Calculated properties

Q: What does r²SCAN give for the (001) face of ScZr₂ (Cmcm) (outermost layer ScZr₂, subsurface ScZr₂)?
A: The Sc surface-atom displacement along the outward normal, referenced to the slab center is 0.01 angstrom and the Zr surface-atom displacement along the outward normal, referenced to the slab center is -0.12 angstrom.

Task: estimate the r²SCAN result for the (112) face of BFe (I4₁/amd) (outermost layer B, subsurface Fe).
Answer: B surface-atom displacement along the outward normal, referenced to the slab center -0.05 angstrom

Q: What does r²SCAN give for the (211) face of AlW₃ (Pm3̄n) (outermost layer W, subsurface WAl)?
A: The W surface-atom displacement along the outward normal, referenced to the slab center is -0.25 angstrom.

Q: What does r²SCAN give for the (10-11) surface of Rh2Al5 (P63/mmc) (ending in half a plane of Al over Al and 2 Rh)?
A: The Al surface-atom displacement along the outward normal, referenced to the slab center is -0.07 angstrom.

Q: What does r²SCAN give for the (100) face of Si₃V₅ (I4/mcm) (outermost layer V, subsurface Si)?
A: The V surface-atom displacement along the outward normal, referenced to the slab center is -0.28 angstrom.

Q: What does r2SCAN+U give for the (10-14) surface of MnGe(BO3)2 (R-3) (ending in O over O and B)?
A: The O surface-atom displacement along the outward normal, referenced to the slab center is -0.11 angstrom.

Q: What does r²SCAN give for the (112̄0) face of ordered Mg₀.₁₂₅Zn₀.₈₇₅O (P3m1) (outermost layer a half-occupied layer of Zn₄O₄, subsurface MgZn₃O₄)?
A: The O surface-atom displacement along the outward normal, referenced to the slab center is 0.01 angstrom and the Zn surface-atom displacement along the outward normal, referenced to the slab center is -0.22 angstrom.

Task: estimate the r²SCAN result for the (112̄) face of La₅O₁₂Pd₂ (C2/m) (outermost layer O, subsurface PdO₄, O and 5 La).
Answer: O surface-atom displacement along the outward normal, referenced to the slab center -0.09 angstrom

Task: estimate the r2SCAN+rVV10 result for the (001) face of AsSr₂ (I4/mmm) (outermost layer Sr, subsurface As).
Answer: Sr surface-atom displacement along the outward normal, referenced to the slab center -0.04 angstrom

Q: What does r²SCAN give for the (001) face of AlCaF₅ (P2₁/c) (outermost layer F, subsurface F and Al)?
A: The F surface-atom displacement along the outward normal, referenced to the slab center is -0.05 angstrom.

Task: estimate the r2SCAN+U result for the (101̄0) face of F₆NiPdZn (P3̄1c) (outermost layer a half-occupied layer of Pd₂F₄, subsurface ZnNiF₄).
Answer: Pd surface-atom displacement along the outward normal, referenced to the slab center -0.58 angstrom

Q: What does r²SCAN give for the (0001) surface of Ti3MoC4 (R-3m) (ending in half a plane of Mo over C)?
A: The Mo surface-atom displacement along the outward normal, referenced to the slab center is -0.29 angstrom.

Task: estimate the r²SCAN result for the (331) surface of Mg2Si (Fm-3m) (ending in Mg over Si).
Answer: Mg surface-atom displacement along the outward normal, referenced to the slab center -0.13 angstrom

Task: estimate the r²SCAN result for the (010) surface of SrRh2B2 (Fddd) (ending in B over SrRh2).
Answer: B surface-atom displacement along the outward normal, referenced to the slab center -0.28 angstrom

Q: What does r²SCAN give for the (312̄) face of Fe₅Ni₇ (C2/m) (outermost layer Fe₅Ni₇, subsurface Fe₅Ni₇)?
A: The Fe surface-atom displacement along the outward normal, referenced to the slab center is -0.04 angstrom and the Ni surface-atom displacement along the outward normal, referenced to the slab center is -0.02 angstrom.

Q: What does r2SCAN+rVV10 give for the (001) face of AuSe₂Sn₃ (I4/mmm) (outermost layer Se, subsurface Sn)?
A: The Se surface-atom displacement along the outward normal, referenced to the slab center is -0.05 angstrom.

Task: estimate the r²SCAN result for the (100) face of ordered Sc₂Te₀.₅Se₀.₅ (P2₁/m) (outermost layer Sc, subsurface Sc and Se).
Answer: Sc surface-atom displacement along the outward normal, referenced to the slab center -0.10 angstrom

Q: What does r²SCAN give for the (20-23) surface of SmZnTl (P63/mmc) (ending in half a plane of Sm over Zn)?
A: The Sm surface-atom displacement along the outward normal, referenced to the slab center is -0.31 angstrom.

Task: estimate the r²SCAN result for the (111̄) face of ClHg₂P₃ (C2/c) (outermost layer Hg, subsurface Cl).
Answer: Hg surface-atom displacement along the outward normal, referenced to the slab center -0.66 angstrom

Q: What does r²SCAN give for the (100) face of Ge₆Tc₇U₄ (Im3̄m) (outermost layer a half-occupied layer of U₄Tc₂, subsurface Ge)?
A: The U surface-atom displacement along the outward normal, referenced to the slab center is -0.29 angstrom and the Tc surface-atom displacement along the outward normal, referenced to the slab center is -0.09 angstrom.

Task: estimate the r²SCAN result for the (110) surface of Ta5As4 (I4/m) (ending in TaAs over As).
Answer: Ta surface-atom displacement along the outward normal, referenced to the slab center -0.20 angstrom and As surface-atom displacement along the outward normal, referenced to the slab center 0.01 angstrom

Task: estimate the r²SCAN result for the (101) face of AuGaV (P4/nmm) (outermost layer Au, subsurface V).
Answer: Au surface-atom displacement along the outward normal, referenced to the slab center -0.37 angstrom

Q: What does r²SCAN give for the (111) surface of SrS (Pm-3m) (ending in half a plane of S over Sr)?
A: The S surface-atom displacement along the outward normal, referenced to the slab center is -0.06 angstrom.

Task: estimate the r²SCAN result for the (101) face of Ga₄V₂Zr (I4/mmm) (outermost layer 2 Ga, subsurface V).
Answer: Ga surface-atom displacement along the outward normal, referenced to the slab center 0.00 angstrom